| Formula | Case | Functional | Remark | Result |
|---|---|---|---|---|
| bare m-HfO<sub>2</sub>(-111) surface | one impact of a neutral 5 eV F atom, incident along the normal, on a line that passes 0.80 Å from O 1.2 Å below the top and 1.59 Å from Hf 1.2 Å below the top, slab at 0 K | PBEsol on r²SCAN geometries | not checked against measurements; one trajectory, not a mean | lasting energy change (of the relaxed slab holding the F and whatever left it, at rest, over the untouched slab and the free projectile) -3.17 eV |
| Si(100)-(2×1):Br with one Br per dimer Si atom | one impact of a neutral 25 eV Ar atom, incident along the normal, on a line that passes 0.93 Å from Br 2.1 Å above the top and 0.70 Å from Si at the top, slab at 0 K | r²SCAN+rVV10 on r²SCAN geometries | not checked against measurements; one trajectory, not a mean | net energy change of the relaxed slab plus any departed species at rest, relative to the pristine slab and the free projectile 5.97 eV |